{"compound": "CrUC₂", "space_group": "No. 62", "method": "DFT-r2SCAN", "atomic volume [Å³ per atom]": 11.7}
{"compound": "Pt₂Rh₂Zr₇", "space_group": "No. 44", "method": "DFT-r2SCAN", "ω_p [eV]": 2.34, "Fermi velocity v_F (rms) [×10⁵ m/s]": 2.16, "λ × ρ_0 [×10⁻¹⁶ Ω m²]": 22.5, "lowest Drude plasma frequency [eV]": 1.50, "largest intraband plasma frequency [eV]": 3.38, "figure of merit ρλ along the optimal transport axis [×10⁻¹⁶ Ω m²]": 12.1}